First-principles data

[r2SCAN+rVV10 with independent particles and HSE06's gap] BaKPrS2Te (space group Cmcm, #63): electronic permittivity by independent particles = 5.68, limiting solar efficiency of a film 500 nm thick = 19.9 %, absorption coefficient at 589 nm = 5.12 per μm